Task: estimate the HSE06 result for Co on Al's site in Al4Sb3As (P-43m) (an ordered alloy) (remark: this method missed its lab check).
Answer: most positive thermodynamically stable charge state 0.00 e and minimum stable charge q_min -1 e

Task: estimate the ωB97M-V/C-PCM//B3LYP-D4 result for Si-Si bond scission by HF2⁻(aq) at the SiH2-SiH2 unit of cyclo-SiH2(SiH2)5 (a molecular model of a-Si) (associative alternative to the lowest reaction path identified, at 1 M etchant with 3 more explicit waters) (remark: this method missed its lab check).
Answer: free energy of activation ΔG_act (25 °C, max. rise from reactants or any prior minimum) 109.3 kJ/mol

Task: estimate the HSE06 result for a Zn-for-Ga substitution neighboring H at an interstitial site in zinc-blende gallium phosphide (F-43m) (charge -1, spin 1/2, about Cs symmetry, nucleus: Ga with 4 P at 2.36 Å, 3.89 Å from the atom with the most spin) (remark: this charge is never the stable one).
Answer: local spin population from Voronoi analysis 0.020 electrons, l = 0 projected spin population in the atom's PAW sphere 0.006 electrons, site-projected net spin of p character (PAW sphere) 0.008 electrons and d-orbital spin population in the atom's PAW sphere 0.003 electrons

Task: estimate the ωB97M-V/SMD//B3LYP-D4 result for the third transition state in the aqueous oxidation of the Si-Sb bond of SiH2(OH)-SbH2 (a cluster model of antimony-doped silicon) by H2O2 with NH3 (3 further explicit waters, etchant at 1 mol/L, its parts already together, multistep oxidation; at this point: Sb-O forms, O-O breaks and H transfer).
Answer: Si–Sb(leaving group) Wiberg bond index 0.23, charge of the central Si in Knizia's intrinsic atomic orbital scheme 1.29 e and IAO charge on the leaving Sb -0.50 e